{"formula": "BaPdSbO6", "sg": "P312", "xc": "DFT-PBEsol", "C33 [GPa]": 105.8, "C44 [GPa]": 33.02, "Poisson's ratio from the Hill-averaged bulk and shear moduli": 0.332, "speed of sound (longitudinal, polycrystalline) [km/s]": 5.004, "polycrystalline transverse sound velocity [km/s]": 2.509, "Debye temperature derived from elastic moduli [K]": 337.3}
{"formula": "PtNi12Sb3", "sg": "P4/mmm", "xc": "DFT-PBEsol", "C33 [GPa]": 285.3, "C44 [GPa]": 98.83, "Poisson's ratio from the Hill-averaged bulk and shear moduli": 0.320}
{"formula": "ThCuAsO", "sg": "P4/nmm", "xc": "SG4", "C33 [GPa]": 170.0, "C44 [GPa]": 84.36, "Poisson's ratio from the Hill-averaged bulk and shear moduli": 0.274, "speed of sound (longitudinal, polycrystalline) [km/s]": 4.920, "polycrystalline transverse sound velocity [km/s]": 2.744, "Debye temperature derived from elastic moduli [K]": 360.7}
{"formula": "MgTi2C", "sg": "P6_3/mmc", "xc": "DFT-PBEsol", "C33 [GPa]": 187.4, "C44 [GPa]": 8.33, "Poisson's ratio from the Hill-averaged bulk and shear moduli": 0.342}
{"formula": "Co2WSi2", "sg": "Fmmm", "xc": "DFT-HSE06", "C33 [GPa]": 426.2, "C44 [GPa]": 86.03, "Poisson's ratio from the Hill-averaged bulk and shear moduli": 0.316, "speed of sound (longitudinal, polycrystalline) [km/s]": 6.334, "polycrystalline transverse sound velocity [km/s]": 3.284, "Debye temperature derived from elastic moduli [K]": 478.7}
{"formula": "TiMo2TaS8", "sg": "P-6m2", "xc": "rVV10", "C33 [GPa]": 57.88, "C44 [GPa]": 8.53, "Poisson's ratio from the Hill-averaged bulk and shear moduli": 0.282}
{"formula": "TaNiSi", "sg": "P-62m", "xc": "DFT-PBEsol", "C33 [GPa]": 344.6, "C44 [GPa]": 154.7, "Poisson's ratio from the Hill-averaged bulk and shear moduli": 0.276, "speed of sound (longitudinal, polycrystalline) [km/s]": 5.902, "polycrystalline transverse sound velocity [km/s]": 3.284, "Debye temperature derived from elastic moduli [K]": 460.4}
{"formula": "In4GeS3", "sg": "I4/mmm", "xc": "DFT-PBEsol", "C33 [GPa]": 130.4, "C44 [GPa]": 28.67, "Poisson's ratio from the Hill-averaged bulk and shear moduli": 0.280, "speed of sound (longitudinal, polycrystalline) [km/s]": 4.366, "polycrystalline transverse sound velocity [km/s]": 2.414, "Debye temperature derived from elastic moduli [K]": 287.4}
{"formula": "La5AgIn4", "sg": "P4/mmm", "xc": "DFT-PBEsol", "C33 [GPa]": 72.97, "C44 [GPa]": 35.26, "Poisson's ratio from the Hill-averaged bulk and shear moduli": 0.338, "speed of sound (longitudinal, polycrystalline) [km/s]": 3.186, "polycrystalline transverse sound velocity [km/s]": 1.576, "Debye temperature derived from elastic moduli [K]": 172.1}
{"formula": "Hf2Ti3CN4", "sg": "I4mm", "xc": "DFT-PBEsol", "C33 [GPa]": 555.4, "C44 [GPa]": 155.3, "Poisson's ratio from the Hill-averaged bulk and shear moduli": 0.225, "speed of sound (longitudinal, polycrystalline) [km/s]": 7.561, "polycrystalline transverse sound velocity [km/s]": 4.503, "Debye temperature derived from elastic moduli [K]": 680.3}
{"formula": "RbNa2SbO4", "sg": "I-42m", "xc": "DFT-PBEsol", "C33 [GPa]": 38.88, "C44 [GPa]": 18.50, "Poisson's ratio from the Hill-averaged bulk and shear moduli": 0.293, "speed of sound (longitudinal, polycrystalline) [km/s]": 4.045, "polycrystalline transverse sound velocity [km/s]": 2.190, "Debye temperature derived from elastic moduli [K]": 283.1}
{"formula": "KInO2", "sg": "P63/mmc", "xc": "DFT-PBEsol", "C33 [GPa]": 164.8, "C44 [GPa]": 37.36, "Poisson's ratio from the Hill-averaged bulk and shear moduli": 0.279, "speed of sound (longitudinal, polycrystalline) [km/s]": 5.482, "polycrystalline transverse sound velocity [km/s]": 3.038, "Debye temperature derived from elastic moduli [K]": 414.4}